Calculations on a (100)-oriented surface of MoCsOBr2F3 (C2/m) with r²SCAN+rVV10 (remark: perhaps lowered by a distortion) yield a surface energy per unit area of 0.14 J m-2. Calculations on sulvanite-type copper tantalum sulfide (temperature: 300) with DFT-HSE06 yield a lattice part of the thermal conductivity parallel to c at 300 K (Boltzmann transport theory, HSE06 hybrid DFT) of 4.95 W m-1 K-1. With an optimally tuned hybrid (PBE-based), we obtain for VTaBaO6 (Pmc21) an optimally tuned short-range exact-exchange fraction of 14.2 % and a spread of the Wannier function used for tuning of 1.24 Å². Calculations on Ta3SiC (Cmcm) with DFT-r2SCAN yield a density ρ of 13.67 g cm⁻³, an energy relative to the most stable decomposition products of 12 meV per atom, a crystal binding energy relative to isolated atoms of 7.91 eV per atom and a total DOS at the Fermi energy of 0.40 per eV per atom. Calculations on SnHfO4 (Pmn21) with DD-RSH-CAM with spin-orbit coupling yield a calculated energy gap of 5.35 eV. With Boltzmann equation in r²SCAN, we obtain for WRb2O2F4 (P-1) an average phonon broadening relative to mode frequency at 300 K from the BTE with the r2SCAN functional of 8.70 %. With r²SCAN with the coupling to phonons, we obtain for NbTaC2 (R-3m) a linear specific heat coefficient at the r2SCAN level of 5.76 mJ/(mol K²). With DFT-r2SCAN, we obtain for a (11-23)-oriented surface of Ru2Zr (P63/mmc) a surface energy per unit area of 2.61 J m-2. Calculations on IrCdSr2O6 (P21/c) with DFT-r2SCAN yield a maximum local magnetic moment of 1.17 μB, a saturation magnetic polarisation J_s of 0.00 T and an energy change from FM to the most stable non-FM ordering of -17 meV per magnetic atom. With r²SCAN, static, by perturbation theory, we obtain for Rb2W3O12Se (P63) a maximum co-polarised NLO coefficient d in the static limit of 6.70 pm/V and a static Kurtz–Perry effective NLO coefficient d_KP of 5.50 pm/V. With ensemble Monte Carlo (on r²SCAN's valleys corrected by HSE06), we obtain for ZnMgTe2 (R3m) (bands: hse06, direction: fastest, kelvin: 300, field: 100, length: 50) an electron v_avg from x = 0 to 50 nm under an applied field of 100 kV/cm of 3.21 10⁷ cm/s and an electron mobility parallel to the electric field (Monte Carlo) of 900 cm²/Vs. With DFT-HSE06, we obtain for BiLi2Na (Fm-3m) a calculated energy gap of 0.85 eV. With DFT-r2SCAN, we obtain for distrontium silicate (C2/c) a bulk modulus of 91 GPa. With DFT-r2SCAN, we obtain for CaN4 (I4/mmm) a transport spin polarization (negative if minority spins dominate) of 0.00 %, a smallest principal value of the plasma frequency tensor of 2.40 eV, a max. eigenvalue of the ω_p tensor of 4.64 eV, a ρλ of 11.9 10⁻¹⁶ Ω m², a resistivity times electron mean free path along the axis where the product is smallest of 9.2 10⁻¹⁶ Ω m² and a worst-axis ρλ product of 28.2 10⁻¹⁶ Ω m². Calculations on Zn2GeSiAs4 (I-4) with DD-r²SCANH with spin-orbit coupling yield a calculated energy gap of 1.31 eV. With Boltzmann equation in r²SCAN, we obtain for CsVN2 (C2/c) a Wigner coherence term as a fraction of the total lattice thermal conductivity at 300 K (r2SCAN, Boltzmann transport) of 2.15 %, a κ_L anisotropy (max/min) at 300 K from the r²SCAN phonon BTE of 29.68, a smallest principal value of the lattice thermal conductivity tensor at 300 K from the Boltzmann transport equation with r²SCAN of 1.02 W m-1 K-1, an average phonon broadening relative to mode frequency at 300 K from the BTE with the r2SCAN functional of 4.58 % and a directionally averaged lattice contribution to the thermal conductivity at 300 K (DFT, r2SCAN) of 10.8 W m-1 K-1. With DFT-r2SCAN, we obtain for a (010)-oriented surface of Nb2LaSrO3N3 (P1) a surface energy per unit area of 1.47 J m-2. With r²SCAN+rVV10, we obtain for a (10-11)-oriented surface of Re2B3 (R-3m) a surface energy per unit area of 3.12 J m-2. With a thermal average over PBEsol's bands (fitted to HSE06's, with spin-orbit coupling), we obtain for germanium disulphide (I-42d) (carriers: electrons) an electron conductivity effective mass (HSE06) of 1.065 m_e. Calculations on Hg3Sr3Sb4 (I-43d) with r²SCANh yield a magnetic moment of 0.00 μB/atom. With DFT-r2SCAN, we obtain for Al6Au2Pt (P-3m1) a density ρ of 7.80 g cm⁻³, an energy relative to the most stable decomposition products of 6 meV per atom, a crystal binding energy relative to isolated atoms of 4.43 eV per atom and a total DOS at the Fermi energy of 0.31 per eV per atom. Calculations on Y5SrP2S4 (P-3m1) with DFT-PBEsol yield a magnetic moment of 0.00 μB/atom. With r²SCAN+U, we obtain for CuTlO (C2/c) an energy relative to the most stable decomposition products of 12 meV per atom. Calculations on GaCoTaLi (F-43m) with r²SCAN+rVV10 yield a shear modulus G of 108 GPa and an E of 268 GPa.